| crystal | symmetry | case | functional | remark | result |
|---|---|---|---|---|---|
| clean Ru(0001) surface | - | band of the C-O stretch of O bonded to C and Ru (the lower in wavenumber of 2 such; one mode per cell) at the reacting site after the step W(CO)6 → W(CO)5* + CO*, 1.0 nm² cell | PBEsol | not checked against measurements; the product may have lower forms | out-of-plane IR intensity per cell 1.7 km/mol |
| amorphous-phase InGaZnO4 | - | reaction In-O + NH3 → In-NH2 + H-O of one molecule with one In-O bond, at one 2.27 Å bond picked for a low product, with the attacked In bonded to 5 O, and the leaving O to 1 Ga, 2 Zn and 1 In at angles of 90°, 95° and 118° to the bond | PBE0-D3(BJ) on r2SCAN+rVV10 geometries | barely checked against measurements; a learned potential made the glass; other bonds change too; probably about 0.2 eV too low, to judge by coupled cluster on molecules; the search is unsure in glasses with a metal; the attacked bond doesn't fully break; includes a lasting rearrangement of the glass | E(TS) − E(free molecule) − E(empty glass) 1.61 eV |
| isolated slab with 2 metal-atom layers built from bulk ferroelectric Pca21 ZrO2 in the (001) orientation | - | polar axis c, with 2 H2O taken up on each face per 27 Å² cell | one-shot HSE06 on r2SCAN+rVV10 orbitals and geometries | not checked against measurements; it may have no barrier to the lower form; sensitive to the arrangement of H; only metastable; the k-mesh can miss a band edge | EA (bulk band edge, positive polar face) 0.88 eV; EA (bulk band edge, negative polar face) 1.14 eV |
| diamond cubic silicon | - | defect pair of a substitutional Se atom and a substitutional Zn atom (SeSi–ZnSi), charge +1, spin 1/2, about Cs symmetry, nucleus: Si with 1 Zn at 2.33 Å and 3 Si at 2.33 to 2.34 Å, 4.0 Å from the atom with the most spin | PBEsol on HSE06 geometries | probably depends on the cell's size | net unpaired spin inside the atomic Voronoi polyhedron 0.009 electrons |
| Br loss from SiH2Br* to give SiH2* and Br* on the Si-terminated (210) facet of HfSi (axis convention b < c < a) | - | - | rev-vdW-DF2 | not checked against measurements | surface reaction energy ΔE, each adsorbate in its own cell -0.34 eV |
| the gas-phase dissociative ionization e⁻ + Y(allyl)3 → Y(allyl)2 + allyl⁺ + 2 e⁻ | - | - | ωB97M-V//ωB97X-D3(BJ) | not checked against measurements | thermodynamic threshold (T = 0 K) 11.25 eV |
| Al1 Ga3 P4 | P-43m | Ti in an interstitial position (Ti(i)), an ordered alloy, in the growth that favours it most, with chemical potentials relative to the elements of -1.6 eV for Ti | r2SCAN with HSE06 band edges | a lower state may be missing; an unsure finite-size correction; not checked against measurements | formation energy at the VBM for charge state +4 1.17 eV; formation energy at the VBM for charge state +3 1.17 eV |
| gaseous SiFBr2 | - | name: dibromofluorosilyl radical | G0W0@ωB97X-D3(BJ)//ωB97X-D3(BJ) | not checked against measurements | ionization energy of occupied level 1, counted from the highest, degenerate levels grouped 9.4 eV; ionization energy of occupied level 2, counted from the highest, degenerate levels grouped 11.2 eV; ionization energy of occupied level 3, counted from the highest, degenerate levels grouped 11.5 eV; ionization energy of occupied level 4, counted from the highest, degenerate levels grouped 12.0 eV; ionization energy of occupied level 5, counted from the highest, degenerate levels grouped 12.5 eV; ionization energy of occupied level 6, counted from the highest, degenerate levels grouped 13.1 eV |
| Hf interstitial in hydrogenated amorphous silicon nitride (a-SiN:H, 20 at.% H) | - | mean over cells' lowest sites | DD-PBE0 on r2SCAN geometries | not checked against measurements; the glass is a bond-switching model | trap level Et − Ev (+4/+2) 1.57 eV; trap level Et − Ev (+2/0) 2.52 eV |
| dimolybdenum nitride | I4_1/amd | Hf on the Mo site (HfMo) | r2SCAN | - | Bader charge on Hf 1.63 e; local magnetic moment on Hf 0 Bohr magnetons; relaxation volume ΔV_rel 4.0 Å³; shortest hafnium-nitrogen distance 2.13 Å |
| (100) surface of β-ZrF4 with one ZrF4 unit added | - | reaction Zr* + CO(g) → Zr(CO)* at the added Zr atom (originally bonded to 6 F), 1.54 nm² cell | HSE06-D3(BJ)//r2SCAN+rVV10 | not checked against measurements | ΔE of ligand uptake -0.48 eV |
| clean AlN(10-10) | - | reaction NH3(g) → NH2* + H* (dissociative adsorption; NH2 goes to the Al atom and H to the N atom) at two top atoms that face each other across a trough (bare Al and bare N), 1.23 nm² cell | RPBE//r2SCAN+rVV10 | not checked against measurements | precursor-state adsorption energy before reaction (negative = bound) -1.37 eV; energy of reaction, from isolated reactants to product -1.51 eV |
| gallium arsenide | F-43m | Ni_Ga substitutional defect at a 90° Shockley partial with Ga core, Burgers vector 1/6⟨112⟩, line along ⟨110⟩, glide plane (111), core structure: glide set, with the double-period reconstruction, one defect per 16.0 Å of line | HSE06 on r2SCAN geometries | not checked against measurements | ground-state charge of the core-segregated defect with EF at the middle of the band gap 0.00 e; thermodynamically stable defect charge state in bulk, midgap Fermi level -1 e; charge transition level ε(+2/0) at the dislocation core, relative to the bulk VBM 0.59 eV; charge transition level ε(0/-1) in the bulk, relative to the VBM 0.11 eV; charge transition level ε(-1/-2) in the bulk, relative to the VBM 1.26 eV |
| aluminum arsenide | F-43m | substitutional Be on the Al site at the As-core undissociated 60° dislocation, Burgers vector 1/2⟨110⟩, line along ⟨110⟩, glide plane (111), core structure: glide set, with a 5/7 ring and a single period, one defect per 16.1 Å of line | r2SCAN | this method missed its lab check in Si; includes the potential of a charged line, which depends on the cell | binding energy to the dislocation (positive = attractive) for a mid-gap Fermi level, charge state +1 at the core and -1 in the bulk 0.07 eV; defect–dislocation interaction energy at defect charge q = -1, with attraction counted as positive 0.04 eV |
| B4 zinc oxide | - | defect pair of Ag on the Zn site and a missing Zn atom (AgZn–VZn), charge -2, spin 1/2, about Cs symmetry, nucleus: Ag with 4 O at 1.97 to 2.39 Å, part of the defect and with the most spin | DD-PBE0 on HSE06 geometries | - | net unpaired spin inside the atomic Voronoi polyhedron 0.449 electrons |
| orthorhombic-phase Hf0.5Zr0.5O2 with TiN(111) top and bottom electrodes | - | O atom (bonded to 1 Zr at 2.02 Å and 3 Ti at 2.07 to 2.12 Å; 2.9 Å from the defect's centre; 1.1 Å outside the electrode's outer plane that the polarization points towards) at Cl on O's site (1.6 Å into the orthorhombic Hf0.5Zr0.5O2 from the electrode's outer plane that the polarization points towards) in a stack | LAK ΔSCF on r2SCAN geometries | atoms' shifts narrowly missed their lab check; one small model of the interface; includes a wider rearrangement of the stack; atoms move off their sites; the stack's own moments are left out; the oxide's binding energies are probably too high | O 1s XPS peak position in binding energy (EF = 0, calibrated to one measured peak) 531.30 eV |
| β-Si3N4(0001) surface with 6.0 OH groups and 6.0 NH groups per nm² | - | etch step (*N)2(*NH)SiF + HF(g) → (*N)(*NH)SiF2 + *NH (HF breaking the Si-N back bond (to *N), with a neighbouring group of the surface as the proton's relay), 1.50 nm² cell | transition-state theory on rev-vdW-DF2//r2SCAN+rVV10 | r2SCAN+rVV10 missed its lab check on barriers; a higher saddle may lie on the way; a lower path may exist; the surface is metastable, as it has a lower form | log10 of the reaction rate per free site in s⁻¹ from the gas phase at 1 Torr and 25 °C -26.4; log10 of the reaction rate per free site in s⁻¹ from the gas phase at 1 Torr and 250 °C -13.9; log10 of the reaction rate per free site in s⁻¹ from the gas phase at 1 Torr and 600 °C -7.2; log10 of the forward rate constant (s⁻¹) at 25 °C, starting from the adsorbed reactant -25.5; log10 of the forward rate constant (s⁻¹) at 250 °C, starting from the adsorbed reactant -9.1; log10 of the forward rate constant (s⁻¹) at 600 °C, starting from the adsorbed reactant -0.4 |
| the gas-phase protolysis SiH(CH3)3 + HBr → SiHBr(CH3)2 + CH4 | - | - | r2SCAN-D4//ωB97X-D3(BJ) | the same calculation in ωB97M-V missed its lab check on activation energies | enthalpy of activation at 298 K (singlet pathway, from separated reactants) 121.0 kJ/mol |
| α-cristobalite SiO2(101) at a hydroxyl coverage of 4.9 nm⁻² (one OH per silanol Si) | - | reaction Sn-O-H* + Ti(OMe)4 → Sn-O-Ti(OMe)3* + MeOH (next cycle's ligand exchange; following O-H* + SnCl4 → O-SnCl3* + HCl and then O-SnCl3* + H2O → O-SnCl2(OH)* + HCl and then O-SnCl2(OH)* + H2O → O-SnCl(OH)2* + HCl and then O-SnCl(OH)2* + H2O → O-Sn(OH)3* + HCl; the grafted Sn is bonded to one O and one OH of the surface), 1.63 nm² cell | r2SCAN+rVV10 | other bonds change too; the starting surface has a lower form | μz(TS) − μz(initial surface) per cell with z pointing out of the surface 0.42 e Å; highest occupied level of the slab relative to the vacuum level after the reaction and removal of any gaseous product -7.02 eV; vacuum-aligned lowest empty level of the slab after reaction and purge of any gaseous product -3.09 eV; outward dipole of the supercell after the reaction and removal of any gaseous by-product, minus that of the pre-reaction surface 0.24 e Å |
| clean W(110) surface | - | O atom (bonded to C, and to 2 W of the surface) of intact adsorbed butanal, coverage 0.88 per nm² | PBEsol ΔSCF on r2SCAN+rVV10 geometries | its lab check passed, but had no case like this | BE(O 1s) relative to the Fermi edge with single-line experimental calibration 531.67 eV |
| N on O's site in amorphous In-Ga oxide (In:Ga = 1:5) | - | at an O site originally bonded to Ga at 1.84 Å, Ga at 1.85 Å, Ga at 2.14 Å | HSE06 (relaxed in HSE06) | a learned potential made the glass; not checked against measurements, and a related check on crystals missed; the RPA puts such levels lower in energy; one site in one model | trap depth Ec − Et (+1/-1) 0.87 eV |
| acetic acid adsorbed on bare α-Al2O3(1-102) | - | coverage 0.82 per nm², intact | r2SCAN+rVV10 | at best metastable, as a reacted form is lower in r2SCAN+rVV10 | ΔE_ads (negative means binding) -2.04 eV |
| gold | Fm-3m | substitutional Zr on the Au site at the 1/2⟨110⟩ 60° dislocation, Burgers vector 1/2⟨110⟩, line along ⟨110⟩, glide plane (111), one defect per 8.7 Å of line | RPBE on PBEsol geometries | the same calculation in r2SCAN missed its lab check in other metals | defect–dislocation binding energy, positive for attraction -0.04 eV |
| CH3CH2I adsorbed on Rh(111) precovered with 1.9 (Cp) per nm² | - | 1.57 nm² cell | rev-vdW-DF2 | this method missed its lab check on clean surfaces; the clean surface's cell may differ in width | adsorption energy penalty vs. the clean surface (positive = weaker binding) 0.21 eV |